Calculated properties

At the rev-vdW-DF2 level, inward N diffusion at Cu(110) (nitrogen coverage 1.8 nm⁻², from the most favorable site on the surface to the most favorable one at most 2.15 Å beneath it) (remark: this method missed its lab check) shows an overall barrier (without zero-point energy) of 0.64 eV, a zero-point correction to the barrier of -0.01 eV and a rate prefactor (300 °C) of 6.5e+12 s⁻¹. According to PBEsol on r2SCAN geometries, Ca_Si in palladium silicide in P-62m (lowest-energy inequivalent site, rich limits bounded by the elemental phases or spontaneous vacancy formation, competing compounds not considered) (remark: not checked against measurements) has a solution energy (Pd-rich, Ca from bulk Ca) of -0.95 eV and a solution energy (Si-rich, Ca from bulk Ca) of 1.35 eV. According to DLPNO-CCSD(T)/CBS//B3LYP-D4 plus ωB97M-V/SMD solvation, silicon–silicon bond cleavage of SiF₃–SiH₂CH₃ by OH⁻ in water, modelling carbon-doped silicon (plus 3 explicit H2O, etchant conc. 1 M, proceeding associatively) (remark: this method missed its lab check) has a Gibbs energy of the first transition state relative to the separated reactants (Si-O forms and 2 H transfers, 25 °C) of 44.2 kJ/mol, a Gibbs energy of the first intermediate relative to the separated reactants (adduct, 25 °C) of -57.2 kJ/mol, a Gibbs energy of the second transition state relative to the separated reactants (Si-Si breaks, 25 °C) of 40.5 kJ/mol, a Gibbs energy of the second intermediate relative to the separated reactants (with the bond broken and a new group on the center, 25 °C) of 24.9 kJ/mol, a Gibbs energy of the third transition state relative to the separated reactants (2 H transfers, 25 °C) of 33.3 kJ/mol and a Gibbs energy of the product complex relative to the separated reactants (25 °C) of -174.1 kJ/mol. According to HSE06-D3(BJ), the band of the antisymmetric Si-Cl stretch of Cl bonded to Si (2 modes per cell) at the reacting site after the step O-SiMe3* + SiCl4 → O-SiCl3* + SiMe3Cl (earlier: SiMe3(NMe2) binds at O-H and loses NMe2 as HNMe2) on α-cristobalite SiO2(101) with 4.9 single silanols per nm² (1.6 nm² cell) (remark: not checked against measurements; the product may have lower forms) has an infrared intensity (per cell, field normal to the surface) of 0.3 km/mol. According to HSE06 on r2SCAN+rVV10 geometries, tetragonal (P42/nmc) ZrO2 with N on 3.12% of the anion sites and H on 3.12% of the anion sites (stress-free, Zr32O60N2H2 cell) (remark: not checked against measurements) has a highest filled level relative to the polar Pca21 phase's (aligned at the anions) of 0.07 eV and a lowest empty level relative to the polar Pca21 phase's (aligned at the anions) of 0.00 eV. At the harmonic transition-state theory on r2SCAN+rVV10//rev-vdW-DF2 level, the reaction acac* → CH3C(O)CHC(CH2)O* + H* on Al/Cu-terminated η2-CuAl(001) (axes b < c < a) (acac: acetylacetonate) (remark: the same calculation in rev-vdW-DF2 missed its lab check on barriers) shows a log10 of the forward rate constant in s⁻¹ (200 °C) of 3.2, a log10 of the forward rate constant in s⁻¹ (300 °C) of 4.6, a log10 of the forward rate constant in s⁻¹ (400 °C) of 5.6 and a log10 of the backward rate constant in s⁻¹ (300 °C, per site at unit coverages) of 1.8. At the r²SCAN level, an O atom (bonded to 3 In; 3.08 Å from the defect) at an O vacancy holding one H (charge -1; as H on metal; the missing O was bonded to 4 In; nearest metals In at 1.7 Å, In at 1.9 Å, In at 2.6 Å, In at 2.6 Å and In at 4.0 Å) in a-In–Ga–Zn–O with cation ratio In:Ga:Zn = 10:1:1 (remark: such values missed their lab check; a learned potential made the glass; it may ionize in a larger cell; metals trap two of the electrons, and in HSE06 such forms are almost never as stable as charge +1) shows a quadrupole coupling C_Q of ¹⁷O of 3.33 MHz and a field-gradient asymmetry η of 0.46. According to r2SCAN ΔSCF, a Zn atom (with a share of the trapped electrons; neighbours O at 2.02, 2.02 and 2.08 Å; nearest metal Ga at 2.46 Å; 1.74 Å from the defect) at an O vacancy (charge 0; the missing O was bonded to 1 Ga and 3 Zn; nearest metals Ga at 1.4 Å, Zn at 1.7 Å, Zn at 1.8 Å, Zn at 2.5 Å and Zn at 3.5 Å) in a-In–Ga–Zn–O with cation ratio In:Ga:Zn = 1:3:6 (remark: not checked against measurements; a learned potential made the glass) has a core-level Zn 2p binding-energy shift (relative to its element's mean in the defect-free film) of 0.12 eV. According to PBEsol ΔSCF on HSE06+D3(BJ) geometries, a W atom (bonded to 1 H at 1.86 Å and 5 Se at 2.50 to 2.53 Å; bonded to the added H; 3.1 Å into the monolayer WSe2 from the other interface) at a Se vacancy with added 2 H (charge -1; spin moment 1 μB; 2.0 Å into the monolayer WSe2 from the interface) in a stack of amorphous HfO₂/monolayer WSe₂ stack (remark: atoms' shifts narrowly missed their lab check; one small model of the interface; the mean of any spin-split line) has a core-level W 4f binding-energy shift (relative to the mean line inside the monolayer WSe2 without the defect) of -0.47 eV. According to rev-vdW-DF2, an ordered monolayer of the phosphonic acid C12H11O3P (R-PO(OH)2 → RPO3H* + H*, R = biphenyl-4-yl, H* on a surface anion) on clean wurtzite ZnO(10-10) slab (coverage 2.39 molecules nm⁻², 2 per surface cell) (remark: this kind of calculation missed its lab check; protons moved, so the layer isn't quite the equation's product) has a monolayer thickness (from the uncoated surface's top atom to the molecules', not counting H) of 8.4 Å. According to HSE06, a threefold-coordinated Ga atom with one dangling bond and three N neighbours, near the interface between Al₂SiO₅ and GaN(0001) (0.9 Å into the GaN from interface 1, the Ga face, (0001), of GaN against Al2SiO5, total charge 0, reaction: among the atoms of Ga• + H2, a step that breaks H-H and forms Ga-H) (remark: one path at one site in one model; a more direct path may be much lower; not checked against measurements) has a forward barrier of 0.60 eV. According to r2SCAN molecular dynamics, the recoil ejection of AlF from the surface of initially bare α-Al2O3(0001), then modified (O replaced by 2 F: 7.3 per nm²) (kick along the outward normal to the group AlF as a whole, which has 1 Al-O and 2 Al-F bonds to the surface and whose Al lies 0.88 Å below the highest atom, 1.37 nm² cell at 0 K, one trajectory after a recoil of 8.51 eV, the departing fragment being the kicked atoms with any ligands that hung on them, less any that have broken away) has a force pulling the departing fragment back (at 155.91 fs) of -0.12 eV/Å and a force pulling the departing fragment back (at 251.57 fs) of -0.77 eV/Å. At the DD-r2SCAN level, C_O in A-type lanthana (overall spin moment 0 μB when the defect charge is +4, 1 μB when it is +3, metastable arrangement when it is +4) (remark: one charge is never the lowest (negative U); the host also self-traps holes; such barriers missed their lab check, and real ones can be far lower) shows a classical capture barrier from the configuration-coordinate curves (hole capture at charge +3) of 0.55 eV and a Marcus capture barrier (hole capture at charge +3) of 0.55 eV. According to RPBE//r2SCAN+rVV10, tetragonal SrTiO₃(001) with a SrO top layer, initially bare, after 0.8 HCl per nm² are adsorbed (periodic surface cell, 1.21 nm² in area) has a shift of the vacuum level from the unmodified surface (against the potential deep in the slab) of 1.08 eV. According to ωB97M-V/SMD//B3LYP-D4, the second intermediate in the aqueous cleavage of the Si-O bond of Si(OH)3-OHf(OH)3 (a cluster model of a silicate of Hf) by F⁻ (3 further explicit waters, etchant at 1 mol/L, associative path; at this point: adduct) has a Si-O Wiberg bond order (bond to the leaving group) of 0.46, an intrinsic atomic orbital charge on the central Si of 1.91 e, an intrinsic atomic orbital charge on the leaving O of -0.83 e and a Si-F Wiberg bond order (new bond) of 0.49. According to DD-PBE0 on HSE06 geometries, the C_O–Al_Zr pair in HZO in Pc (polar orthorhombic phase, Hf and Zr in alternate (001) planes, charge 0, spin 1/2, on the O site with 1 Hf and 2 Zr at a mean 2.11 Å, about C1 symmetry, nucleus: O with 2 Hf at 2.03 to 2.14 Å and 1 Zr at 2.09 Å, 2.73 Å from the atom with the most spin) has an isotropic ¹⁷O hyperfine coupling a of -10.2 MHz, an axial ¹⁷O hyperfine coupling b (A∥ = a + 2b) of -4.15 MHz, a quadrupole coupling eQVzz/h of ¹⁷O of 1.42 MHz and a net spin on the atom (in its Voronoi cell) of 0.028 electrons.